First-principles data

sodium copper zirconium oxide (NaCu$_3$Zr$_2$O$_6$) (space group No. 193), (11$\bar{2}$0) surface plane | r2SCAN | ionization energy: 5.04 eV
HgZn$_{36}$Mn$_2$PtTe$_{40}$ (space group No. 6), (010) surface plane | PET-MAD, on structures that it relaxed and DFT didn't (remark: on the HgZn2PtTe4 side of (010), next to Pt) | energy of H2's fragments side by side by a learned potential, which relaxed the structures: -0.06 eV
CoHPO$_3$·H$_2$O (space group No. 1) | r2SCAN+U+rVV10 | formation energy: -1.42 eV/atom
rubidium cerium gadolinium sulfide (Rb$_5$Ce$_2$GdS$_8$) (space group No. 8) | r2SCAN+rVV10 (remark: the magnetic order is undecided) | net magnetic moment: 0.15 μB/atom
monoclinic Y$_2$WO$_6$, (013) surface plane | r2SCAN (remark: may be polar) | surface energy: 1.16 J/m2
Lu2Cr3O12 (space group Fddd) | r2SCANh | formation energy: -2.33 eV/atom
In$_{24}$GeBi$_{22}$Te (space group No. 25) | r2SCAN+rVV10 | volume: 30.3 Å³/atom
calcium magnesium rhodium oxide (Ca$_4$Mg$_5$Rh$_2$O$_4$) (space group No. 139) | r2SCAN+rVV10 | formation energy: -1.81 eV/atom
Ti-Ga compound Ti$_5$Ga$_2$ (space group No. 11), (100) surface plane | PBEsol | work function: 3.51 eV
Ag$_{12}$Cd$_6$Sn$_4$TaMoTe$_{12}$Se$_{12}$ (space group No. 5) | r2SCAN+rVV10 | shear modulus: 11 GPa | Young's modulus: 30 GPa
AgAl$_3$As$_2$S$_2$ (space group No. 26) | r2SCAN | bulk modulus: 70 GPa
ZrRuTe (space group Pnma), (201) surface | r2SCAN | work function: 3.76 eV
copper zinc aluminum oxide (CuZn$_2$Al$_3$O$_8$) (space group No. 166), (02$\bar{2}$1) surface plane | r2SCAN (remark: may be polar) | surface energy: 1.74 J/m2
InGaO2(OH)2 (space group P21/m) | HSE06+D3 | formation energy: -1.57 eV/atom
palladium platinum sulfide (PdPtS$_4$) (space group No. 14) | r2SCAN+rVV10 | volume: 19.6 Å³/atom
Sr-Ag-Ga compound SrAgGa$_6$ (space group No. 123), (111) surface plane | r2SCAN | surface energy: 0.80 J/m2
KNiO (space group Fmmm) | r2SCAN | formation energy: -1.02 eV/atom
LiAlSn2(BO3)4 (space group R-3) | r2SCAN | bulk modulus: 129 GPa
barium tin molybdenum oxide (Ba$_3$SnMo$_4$O$_{16}$) (space group No. 5) | r2SCAN | volume: 16.6 Å³/atom
CuAg3Au3Ga2 (space group P-62m) | r2SCAN | computed band gap: 0.00 eV
magnesium gallium tin phosphide (MgGa$_3$SnP$_5$) (space group No. 1) | r2SCAN | formation energy: -0.46 eV/atom
LiGdHg$_{22}$Cd$_8$S$_{32}$ (space group No. 111) | r2SCAN+rVV10 | density: 6.64 g/cm³ | energy above competing phases: 53 meV/atom | cohesive energy: 2.49 eV/atom
cesium indium antimonide (CsInSb) (space group No. 12) | HSE06 | computed band gap: 0.73 eV
Zr4GaSi3 (space group Cm), (001) surface | r2SCAN | surface energy: 2.03 J/m2